DFT results

According to DFT (r2SCAN), anti-CdI2-type Ti2O (P-3m1) has a ρ of 5.11 g/cm3, a ΔE vs. competing phases of 6 meV per atom, a cohesive energy Ec of 6.05 eV/atom and a density of states at the Fermi level of 0.31 per eV per atom. Experiment gives it a density of 5 g/cm³ (hexagonal, X-ray density).
According to DFT (r2SCAN), Nd2Fe17N3 (#166) has a ρ of 7.57 g/cm3, a ΔE vs. competing phases of 92 meV per atom and a density of states at the Fermi level of 0.36 per eV per atom.
According to DFT (r2SCAN), Mn6FeZnN2 (P4/mmm) has a ρ of 6.55 g/cm3, a ΔE vs. competing phases of 26 meV per atom, a cohesive energy Ec of 3.81 eV/atom and a density of states at the Fermi level of 0.41 per eV per atom.
At the r²SCAN+rVV10 level, Ca3SbP (Pm-3m) shows a ρ of 2.95 g/cm3, a ΔE vs. competing phases of 123 meV per atom and a cohesive energy Ec of 3.76 eV/atom.
According to DFT (r2SCAN), Ca2FeN2 (#12) has a ρ of 3.49 g/cm3, a ΔE vs. competing phases of -27 meV per atom and a cohesive energy Ec of 4.58 eV/atom.
According to DFT (r2SCAN), BaSn2Br6 (#162) has a ρ of 4.06 g/cm3, a ΔE vs. competing phases of 55 meV per atom and a cohesive energy Ec of 3.19 eV/atom.
According to DFT (r2SCAN), CaSb4Te7 (#164) has a ρ of 5.77 g/cm3, a ΔE vs. competing phases of 19 meV per atom and a cohesive energy Ec of 2.75 eV/atom.
At the DFT (r2SCAN) level, Sc4TiN5 (#139) shows a ρ of 4.52 g/cm3, a ΔE vs. competing phases of 15 meV per atom, a cohesive energy Ec of 6.60 eV/atom and a density of states at the Fermi level of 0.15 per eV per atom.
At the DFT (r2SCAN) level, CsCl-type CsI (Pm-3m) shows a ρ of 4.40 g/cm3, a ΔE vs. competing phases of -266 meV per atom and a cohesive energy Ec of 2.75 eV/atom. In experiments on CsI (Pm-3m), the density is 4.51 g/cm³ (cubic, 298 K) and the cohesive energy is 2.67 eV per atom (bcc).
According to DFT (r2SCAN), BiInSeS2 (#62) has a ρ of 5.92 g/cm3, a ΔE vs. competing phases of 27 meV per atom and a cohesive energy Ec of 3.20 eV/atom.
According to DFT (r2SCAN), Ce3As2N2 (#166) has a ρ of 6.78 g/cm3, a ΔE vs. competing phases of 27 meV per atom and a cohesive energy Ec of 5.46 eV/atom.
According to DFT (r2SCAN), FeBeB (#62) has a ρ of 5.56 g/cm3, a ΔE vs. competing phases of 10 meV per atom, a cohesive energy Ec of 5.14 eV/atom and a density of states at the Fermi level of 0.11 per eV per atom.
According to DFT (r2SCAN), ScAuSi (#187) has a ρ of 8.46 g/cm3, a ΔE vs. competing phases of -58 meV per atom, a cohesive energy Ec of 4.84 eV/atom and a density of states at the Fermi level of 0.12 per eV per atom.
At the DFT (r2SCAN) level, BaW2O6(SeO3) (#4) shows a ρ of 6.55 g/cm3, a ΔE vs. competing phases of 35 meV per atom and a cohesive energy Ec of 5.71 eV/atom.
At the r²SCAN+U level, CoPt3O6 (#65) shows a ρ of 11.00 g/cm3 and a ΔE vs. competing phases of -35 meV per atom.
At the DFT (r2SCAN) level, Fe5CoAl6 (#10) shows a ρ of 5.61 g/cm3, a ΔE vs. competing phases of 48 meV per atom, a cohesive energy Ec of 4.38 eV/atom and a density of states at the Fermi level of 0.48 per eV per atom.
At the DFT (r2SCAN) level, Cr2IrB2 (#58) shows a ρ of 10.65 g/cm3, a ΔE vs. competing phases of 33 meV per atom, a cohesive energy Ec of 5.64 eV/atom and a density of states at the Fermi level of 0.57 per eV per atom.
At the DFT (r2SCAN) level, La2CoSi (#160) shows a ρ of 5.42 g/cm3, a ΔE vs. competing phases of 56 meV per atom, a cohesive energy Ec of 4.75 eV/atom and a density of states at the Fermi level of 0.67 per eV per atom.
At the DFT (r2SCAN) level, Mn2Fe3Al (Cmmm) shows a ρ of 6.73 g/cm3, a ΔE vs. competing phases of 55 meV per atom, a cohesive energy Ec of 4.08 eV/atom and a density of states at the Fermi level of 0.36 per eV per atom.
At the DFT (r2SCAN) level, Zr2N (#136) shows a ρ of 6.74 g/cm3, a ΔE vs. competing phases of -34 meV per atom, a cohesive energy Ec of 6.77 eV/atom and a density of states at the Fermi level of 0.43 per eV per atom.
According to DFT (r2SCAN), Ga2GeSe (#122) has a ρ of 5.09 g/cm3, a ΔE vs. competing phases of -6 meV per atom and a cohesive energy Ec of 3.37 eV/atom.
According to DFT (r2SCAN), HfMn2 (P63/mmc) has a ρ of 10.07 g/cm3, a ΔE vs. competing phases of -81 meV per atom, a cohesive energy Ec of 4.49 eV/atom and a density of states at the Fermi level of 0.49 per eV per atom.
At the r²SCAN+U level, Li5Ni2Fe5O12 (#5) shows a ρ of 4.80 g/cm3 and a ΔE vs. competing phases of 23 meV per atom.
At the DFT (r2SCAN) level, kagome iron monostannide (#191) shows a ρ of 7.89 g/cm3, a ΔE vs. competing phases of 69 meV per atom, a cohesive energy Ec of 3.89 eV/atom and a density of states at the Fermi level of 0.45 per eV per atom.